Simulation summary

crystal; space group; method; remark; result
BiO5Ta; No. 15; TM; doubtful; hole conductivity effective mass (directional harmonic mean) 2.526 m_0
Ti5W; No. 155; DFT (r2SCAN); -; density of states N(E) averaged over approximately EF ± 0.2 eV 1.229 states/eV per atom